Computed values

When V2LiNaSe3S [C2/m, no. 12] is calculated with PBEsol, the Hill shear modulus is 48.72 GPa, the Young's modulus (Voigt–Reuss–Hill average) is 119.2 GPa, the max. Γ phonon freq. (computed cell) is 416.9 cm^-1, the ΔH_mix relative to NaLiV2S4 (P-3m1) and NaLiV2Se4 (P-3m1) is 7.589 meV atom⁻¹, the Poisson's ratio (Hill) is 0.224 and the longitudinal wave velocity of the polycrystalline aggregate is 5.255 km/s.
When Ni9Pt2Co [P-3m1, no. 164] is calculated with MACE-MPA-0 (machine-learned potential), the Hill shear modulus is 95.16 GPa, the Young's modulus (Voigt–Reuss–Hill average) is 249.2 GPa, the max. Γ phonon freq. (computed cell) is 258.4 cm^-1, the ΔH_mix relative to PtNi3 (Pm-3m) and CoNi3 (Pm-3m) is 4.041 meV atom⁻¹, the Poisson's ratio (Hill) is 0.309 and the longitudinal wave velocity of the polycrystalline aggregate is 5.490 km/s.